Task: estimate the HSE06 result for a neutral Sb vacancy (V_{Sb}) (site 2 of 3) in Al4In3P4Sb3 (R3m, no. 160) (supercell size: 42 atoms).
Answer: DOS within ~0.4 eV of EF 0.083 states/eV per atom

Q: What does HSE06 give for the Br5Ca4P (010) surface (C2/m, no. 12) (film 4.2 angstroms in thickness)?
A: The computed min. direct gap is 2.555 eV.

Task: estimate the r²SCAN result for F6Mn2Sr (P-31m, no. 162).
Answer: maximum spin magnetic moment on a single atom 4.432 μB

Task: estimate the r²SCAN result for an O substitutional on N (O_{N}) in As4Ga3In3N2 (Cm, no. 8) (1/6 substitution).
Answer: a-axis lattice constant 6.763 Å, cell parameter along the b axis 11.75 Å, cell parameter along the c axis 6.706 Å, average nearest-neighbor distance at the doped site 1.984 Å and change in cell volume per atom 0.748 %

Q: What does r²SCAN give for a Sc substitutional on Y (Sc_{Y}) in AlPt3Si4Y2 (P-4m2, no. 115) (1/8 substitution)?
A: The a-axis lattice constant is 4.026 Å, the cell parameter along the c axis is 10.52 Å, the average distance from the dopant site to its 16 nearest neighbors is 3.183 Å and the change in cell volume per atom is -0.728 %.

Q: What does PBEsol give for the (11-20) surface of Sc2InS (R-3m) (5.3 Å film)?
A: The work function Φ is 3.35 eV.

Q: What does HISS+SOC give for the Ag2GeHgS3Se (010) surface (Cm, no. 8) (film 11.9 angstroms in thickness)?
A: The computed min. direct gap is 2.250 eV.

Task: estimate the LDA result for the Br6GeScTl (11-20) surface (P312, no. 149) (film 14.0 angstroms in thickness) (remark: doubtful: it includes the strain energy of another functional's geometry).
Answer: surface energy σ 0.23 J m-2

Q: What does AM05 give for a neutral O vacancy (V_{O}) (site 4 of 4) in Co2P2O7 (cobalt pyrophosphate) (P2_1/c, no. 14) (supercell size: 44 atoms) (remark: not the ground state)?
A: The net magnetic moment of the simulation cell (spin only) is 24 μB and the maximum spin magnetic moment on a single atom is 2.636 μB.

Task: estimate the PBEsol result for Fe2Pd12ZnHg (I4/mmm).
Answer: DOS within ~0.4 eV of EF 0.879 states/eV per atom, spin polarization near the Fermi level -15.58 %, maximum spin magnetic moment on a single atom 3.204 μB and mixing enthalpy with respect to P4/mmm FePd6Zn and P4/mmm FePd6Hg 6.882 meV/atom

Q: What does r²SCAN give for a Cd substitutional on Hg (Cd_{Hg}) in Cu2GeHgSe2Te2 (C2, no. 5) (1/4 substitution)?
A: The a-axis lattice constant is 12.91 Å, the cell parameter along the b axis is 5.994 Å, the cell parameter along the c axis is 5.980 Å, the average distance from the dopant site to its 4 nearest neighbors is 2.754 Å and the change in cell volume per atom is -0.086 %.

Q: What does PBEsol give for CoGaNi2 (P4/mmm, no. 123)?
A: The DOS within ~0.4 eV of EF is 1.175 states/eV per atom, the spin polarization near the Fermi level is -54.38 %, the maximum spin magnetic moment on a single atom is 1.198 μB, the magnetocrystalline anisotropy per atom (positive favours an easy axis over an easy plane) is 0.084 meV/atom, the magnetocrystalline anisotropy energy per unit volume (positive values favor an easy axis) is 1.222 MJ/m³ and the orbital magnetic moment of the most magnetic element is 0.084 μB.

Task: estimate the optB88-vdW result for a neutral Fe-on-Sc antisite (site 2 of 5) in Sc12FeAl3 (P4/mmm) (32-atom cell).
Answer: DOS within ~0.4 eV of EF 1.361 states/eV per atom, spin polarization near the Fermi level -7.39 % and maximum spin magnetic moment on a single atom 2.562 μB

Q: What does PBEsol give for Zr2PdZn2 (P4/mbm) (remark: without LO-TO splitting)?
A: The highest Γ-point phonon frequency is 269 cm⁻¹.

Q: What does PBEsol give for neutral antisite Al on the Ga sublattice (Al_{Ga}) (site 1 of 3) in AlGa6N8Y (P-42m, no. 111) (32-atom supercell, elemental reference states)?
A: The E_form is -1.71 eV.

Q: What does HLE16 give for a neutral Li interstitial in PbGe2Br6 (R-3m) (36-atom cell) (remark: doubtful: the cells may differ in a second way, such as a distortion that only some of them made, so their differences needn't come from the stated change)?
A: The computed largest energy gap near the Fermi level is 2.812 eV.

Task: estimate the PBEsol result for Cu substituting for Ni in TiNiSb (F-43m) (1 in 8).
Answer: energy of substitution 1.48 eV

Task: estimate the PBEsol result for a (001) film of ScNiAl2 (about 13 Å thick, with Sn for the outermost Al) (remark: doubtful: the average over energy may be far from the value at the Fermi level itself, and can even change the other way).
Answer: DOS within ~0.2 eV of EF 0.747 states/eV per atom

Task: estimate the PBEsol result for the alpha-tellurium dioxide (101) surface (P4_12_12, no. 92) (film 4.1 angstroms in thickness).
Answer: electron affinity (EA) 3.66 eV

Task: estimate the PBEsol result for CaMgSc2Zn4 (R-3m, no. 166).
Answer: second-order elastic constant C33 95.98 GPa, second-order elastic constant C44 32.77 GPa, νH 0.270, longitudinal wave velocity of the polycrystalline aggregate 4.842 km/s, transverse elastic wave velocity in the polycrystal 2.719 km/s and elastic Debye temperature θD 338.6 K

Q: What does LDA give for PuBi (plutonium monobismuthide) (Fm-3m, no. 225) (remark: not the ground state)?
A: The net magnetization is 2.52 μB/atom.

Q: What does r²SCAN give for the (110) surface of RuPdP (F-43m) (7.8 Å film)?
A: The DOS within ~0.2 eV of EF is 0.541 states/eV per atom.

Task: estimate the sX-LDA result for the (11-20) facet of BaPbF6 (barium hexafluoroplumbate) (R-3, no. 148) (film 7.4 angstroms in thickness).
Answer: electron affinity (EA) 5.95 eV

Q: What does PBEsol give for D03 Ta3W (Fm-3m, no. 225)?
A: The computed bandgap energy is 0.00 eV.

Q: What does HSE06 give for AlNi4 (I4/m, no. 87) (remark: doubtful: it includes the strain energy of another functional's geometry)?
A: The formation energy per atom is -0.22 eV/atom.

Q: What does HSE06 give for the wurtzite manganese telluride (11-20) surface (film 4.4 angstroms in thickness) (remark: not the ground state; doubtful: this k-mesh is coarse for a metal)?
A: The electron affinity (EA) is 3.05 eV.

Q: What does HSE06 give for a neutral Au vacancy in ZrCo4Au (F-43m) (24-atom cell, from the pure elements) (remark: doubtful: it includes the strain energy of another functional's geometry)?
A: The E_form is 2.66 eV.

Q: What does PBEsol give for a (100) thin film of NbNi2Pt6 (about 11 Å thick, orientation given in the ordered crystal's axes, with palladium in place of the outermost platinum)?
A: The work function Φ is 4.99 eV.

Task: estimate the r2SCAN-L result for neutral antisite Se on the Te sublattice (Se_{Te}) in ordered InTe0.5Se0.5 (R-3m, no. 166) (28-atom supercell, elemental reference states) (remark: doubtful: it includes the strain energy of another functional's geometry).
Answer: E_form -0.32 eV

Task: estimate the r2SCAN+rVV10 result for a 2D slab of Pt2S2Se4Zr (Cm, no. 8) (thickness of 2 layers) (remark: doubtful).
Answer: valence band maximum below the vacuum level 5.90 eV

Task: estimate the PBEsol result for Mg4La4Bi3SbO2 (Amm2).
Answer: formation energy per atom -1.29 eV/atom

Q: What does r²SCAN give for a neutral Ga vacancy (V_{Ga}) (site 5 of 5) in AlGa5NP5 (Pm, no. 6) (supercell size: 24 atoms)?
A: The mean radial displacement of the defect's first coordination shell (positive outward) is -0.146 Å and the largest displacement of a host atom is 0.257 Å.